First-principles data

- orthorhombic Mg<sub>4</sub>Sc<sub>4</sub>ZnAg in Cmmm: r²SCAN DOS near E<sub>F</sub> (about ±0.2 eV) 0.896 states/eV per atom
- ScNi4Ga in Cmmm: r²SCAN+rVV10 DOS near E<sub>F</sub> (about ±0.2 eV) 0.583 states/eV per atom
- tetragonal Nb<sub>2</sub>Ta<sub>2</sub>GeSi in P4mm: r²SCAN+SOC DOS near E<sub>F</sub> (about ±0.2 eV) 0.499 states/eV per atom
- rhombohedral Co<sub>2</sub>NiGe<sub>2</sub> in R3m, uniaxially strained by -1.6% along [11-20]: HSE DOS near E<sub>F</sub> (about ±0.2 eV) 0.336 states/eV per atom, E<sub>strained</sub> − E<sub>unstrained</sub> 1.751 meV/atom, uniaxial stress (tension positive) -2.863 GPa
- tetragonal V<sub>7</sub>Cr in I4/mmm: LDA DOS near E<sub>F</sub> (about ±0.2 eV) 1.512 states/eV per atom
- trigonal LaY<sub>2</sub>NC<sub>2</sub> in P-3m1: LDA DOS near E<sub>F</sub> (about ±0.2 eV) 1.130 states/eV per atom
- monoclinic LaAg<sub>3</sub>Al in Cm: r²SCAN+SOC (remark: doubtful: it relaxed to a cell whose proportions differ from the given one's by over 8%) DOS near E<sub>F</sub> (about ±0.2 eV) 0.495 states/eV per atom
- tetragonal BaZnSi<sub>3</sub> in I-4m2: LDA DOS near E<sub>F</sub> (about ±0.2 eV) 0.358 states/eV per atom
- CaZn3 in Pm-3m: LDA DOS near E<sub>F</sub> (about ±0.2 eV) 0.527 states/eV per atom, mean Fermi velocity ⟨v<sub>F</sub>⟩ 7.591 10⁵ m/s
- Ni4CdSb in C2/m: GGA-PBEsol DOS near E<sub>F</sub> (about ±0.2 eV) 0.743 states/eV per atom, polycrystalline shear modulus in the Voigt-Reuss-Hill approximation 27.30 GPa, polycrystalline Young's modulus (Hill) 77.63 GPa, ν (Hill average) 0.422, v<sub>L</sub> (polycrystal) 4.528 km s⁻¹, shear sound speed (polycrystalline) 1.667 km s⁻¹
- orthorhombic LuZr<sub>3</sub>N<sub>4</sub> in Cmmm: WC DOS near E<sub>F</sub> (about ±0.2 eV) 0.276 states/eV per atom
- tetragonal BaMgIn<sub>3</sub> in I-4m2: HSE DOS near E<sub>F</sub> (about ±0.2 eV) 0.269 states/eV per atom
- Co2NbSi2 in I4/mmm, +2.4% biaxial strain in the (100) plane, other dimensions held: mBEEF DOS near E<sub>F</sub> (about ±0.2 eV) 0.450 states/eV per atom, E<sub>strained</sub> − E<sub>unstrained</sub> 21.31 meV/atom, direction-averaged in-plane stress σ<sub>ip</sub> (positive for tension) 11.46 GPa
- VZn3 in P63/mmc: r²SCAN DOS near E<sub>F</sub> (about ±0.2 eV) 0.350 states/eV per atom, maximum local spin moment 1.282 Bohr magnetons
- tetragonal SrCaCd in P4/nmm: AM05 DOS near E<sub>F</sub> (about ±0.2 eV) 1.079 states/eV per atom
- orthorhombic MnLi<sub>5</sub> in Cmmm, lattice parameters set to MnPt<sub>5</sub> values: HSE DOS near E<sub>F</sub> (about ±0.2 eV) 0.369 states/eV per atom, spin polarisation near the Fermi level -8.67 %, maximum local spin moment 4.599 Bohr magnetons
- Ta3Ir in Pm-3n: r²SCAN-L DOS near E<sub>F</sub> (about ±0.2 eV) 0.390 states/eV per atom
- PtTe in R-3m, -1.6% biaxial strain in the (0001) plane: r²SCAN+D3(BJ) DOS near E<sub>F</sub> (about ±0.2 eV) 0.437 states/eV per atom, mean Fermi velocity ⟨v<sub>F</sub>⟩ 8.341 10⁵ m/s, E<sub>strained</sub> − E<sub>unstrained</sub> 5.948 meV/atom, direction-averaged in-plane stress σ<sub>ip</sub> (positive for tension) -2.590 GPa
- TaMn4Ru in F-43m, +2% biaxial strain in the (111) plane, other dimensions held: GGA-PBEsol DOS near E<sub>F</sub> (about ±0.2 eV) 1.016 states/eV per atom, E<sub>strained</sub> − E<sub>unstrained</sub> 19.87 meV/atom, direction-averaged in-plane stress σ<sub>ip</sub> (positive for tension) 12.58 GPa
- LiAgZn2 in Fm-3m: HSE DOS near E<sub>F</sub> (about ±0.2 eV) 0.234 states/eV per atom, mean Fermi velocity ⟨v<sub>F</sub>⟩ 13.93 10⁵ m/s
- orthorhombic Ge<sub>5</sub>Si<sub>2</sub>C in Cmm2: HSE DOS near E<sub>F</sub> (about ±0.2 eV) 0.031 states/eV per atom
- tetragonal RuCoGa<sub>2</sub> in P4/mmm: PBEsol+SOC DOS near E<sub>F</sub> (about ±0.2 eV) 0.582 states/eV per atom
- orthorhombic Ta<sub>3</sub>HfC<sub>4</sub> in Pmmm, lattice parameters set to Ta<sub>3</sub>TiC<sub>4</sub> values: r²SCAN DOS near E<sub>F</sub> (about ±0.2 eV) 0.291 states/eV per atom
- orthorhombic RuRh<sub>5</sub> in Cmmm: r²SCAN DOS near E<sub>F</sub> (about ±0.2 eV) 1.087 states/eV per atom
- trigonal MoPt<sub>2</sub>Au<sub>2</sub> in P-3m1: vdW-DF3-opt1 DOS near E<sub>F</sub> (about ±0.2 eV) 0.867 states/eV per atom
- HfAsP in P4/nmm: TPSS DOS near E<sub>F</sub> (about ±0.2 eV) 0.344 states/eV per atom
- tetragonal TmBi<sub>2</sub>O<sub>4</sub>Br in P4/mmm, (001) biaxial strain, ε = +1.5%: r²SCAN DOS near E<sub>F</sub> (about ±0.2 eV) 0.656 states/eV per atom, spin polarisation near the Fermi level -100 %, maximum local spin moment 1.919 Bohr magnetons, E<sub>strained</sub> − E<sub>unstrained</sub> 5.795 meV/atom, direction-averaged in-plane stress σ<sub>ip</sub> (positive for tension) 3.489 GPa
- hexagonal NiTaP<sub>2</sub> in P6<sub>3</sub>/mmc: r²SCAN+rVV10 DOS near E<sub>F</sub> (about ±0.2 eV) 0.388 states/eV per atom
- hexagonal Zr<sub>3</sub>Ti<sub>3</sub>Ge<sub>2</sub>P in P-62m: vdW-DF3-opt2 DOS near E<sub>F</sub> (about ±0.2 eV) 0.366 states/eV per atom
- orthorhombic CaTi<sub>2</sub>N<sub>3</sub> in Immm: r²SCAN+SOC DOS near E<sub>F</sub> (about ±0.2 eV) 0.380 states/eV per atom
- tetragonal Ni<sub>2</sub>B in I4/mcm, uniaxially strained by +2.4% along [001]: HISS DOS near E<sub>F</sub> (about ±0.2 eV) 0.324 states/eV per atom, E<sub>strained</sub> − E<sub>unstrained</sub> 4.547 meV/atom, uniaxial stress (tension positive) 7.283 GPa
- hexagonal MgSrCu<sub>2</sub> in P6<sub>3</sub>/mmc, lattice parameters set to MgLaCu<sub>2</sub> values: GGA-PBEsol DOS near E<sub>F</sub> (about ±0.2 eV) 0.464 states/eV per atom